## ZrV₄B₂ (zirconium vanadium boride) [Cmmm]
DFT (r2SCAN) results
real dielectric function ε1(633 nm): 3.0
absorptive part ε2 of the complex permittivity for 633 nm light: 21